Task: estimate the HSE result for Sc₈As₃Te₃Se [R3̄m, No. 166].
Answer: density of states within about 0.4 eV of the Fermi level 0.410 states/eV per atom

Q: What does GGA-PBEsol give for Ir₂NiO₆ [P4₂/mnm, No. 136]?
A: The density of states within about 0.4 eV of the Fermi level is 0.573 states/eV per atom, the spin polarisation near the Fermi level is 17.43 %, the shear modulus (Hill average) is 89.39 GPa, the Young's modulus (Hill average) is 239.6 GPa, the elastic constant C11 is 287.7 GPa and the elastic constant C12 is 236.8 GPa.

Task: estimate the HSE result for CdSe [Fm-3m].
Answer: density of states within about 0.4 eV of the Fermi level 0.135 states/eV per atom

Q: What does r²SCAN give for CrCo₈ [I4/mmm, No. 139] (remark: doubtful: the run may have ended in a false, metastable or unconverged electronic or spin state)?
A: The density of states within about 0.4 eV of the Fermi level is 0.954 states/eV per atom.